Computed values

Calculations on Al3CuNiCo (P3m1, trigonal) with r2SCAN+rVV10 yield a DOS within ~0.2 eV of EF of 0.392 states/eV per atom, a ħω_p (directional average) of 4.911 eV, an in-plane Drude plasma frequency of 5.077 eV, a bare c-axis plasma frequency ωp,c of 4.563 eV, a ρ0λ averaged over transport directions of 12.53 10⁻¹⁶ Ω m² and a basal-plane ρλ of 11.64 10⁻¹⁶ Ω m².

Calculations on Al5Ag (P2/m, monoclinic) with MS-PBEl yield a DOS within ~0.2 eV of EF of 0.358 states/eV per atom.

Calculations on CaScNi2As2 (P-3m1) (on the lattice of CaYNi2As2) with HSE03+SOC yield a DOS within ~0.2 eV of EF of 0.242 states/eV per atom.

Calculations on Mg4IrCu (I422) with r2SCAN+SOC yield a DOS within ~0.2 eV of EF of 0.206 states/eV per atom.

Calculations on AgCuMg4 (P4/mmm, tetragonal) with DFT-LDA yield a DOS within ~0.2 eV of EF of 0.271 states/eV per atom.

With DFT (PBEsol), we obtain for MgSn3SSe3 (R3m, rhombohedral) a DOS within ~0.2 eV of EF of 0.043 states/eV per atom.

Calculations on Sn4PdPt (P4/mmm, tetragonal) with SOGGA yield a DOS within ~0.2 eV of EF of 0.351 states/eV per atom.

Calculations on Pd2PtMg (P4/mmm, tetragonal) (+2% isotropic strain within the (001) plane) with LAK yield a DOS within ~0.2 eV of EF of 0.850 states/eV per atom and an average Fermi velocity of 3.961 10⁵ m/s.

With DFT (PBEsol), we obtain for AgGeP (R3m, rhombohedral) (lattice parameters set to NaGeP values) a DOS within ~0.2 eV of EF of 0.297 states/eV per atom and an average Fermi velocity of 5.403 10⁵ m/s.

Calculations on PtPd2MnO6 (Cmmm, orthorhombic) (+1.5% isotropic strain within the (001) plane) with r2SCAN meta-GGA yield a DOS within ~0.2 eV of EF of 0.341 states/eV per atom, a spin polarisation of the electronic states near the Fermi level of -26.97 %, a largest local spin magnetic moment μ_spin of 4.021 Bohr magnetons, a ΔE vs. the undeformed cell of 3.230 meV/atom and a direction-averaged in-plane stress σip (positive for tension) of 3.126 GPa.

Calculations on ordered Hf0.5Zr0.25Ti0.25N (Pmm2, orthorhombic) with optB86b-vdW yield a DOS within ~0.2 eV of EF of 0.351 states/eV per atom.

With DFT (PBEsol), we obtain for Al4Pt3Co (R3, rhombohedral) (at 1.5 GPa) a DOS within ~0.2 eV of EF of 0.600 states/eV per atom.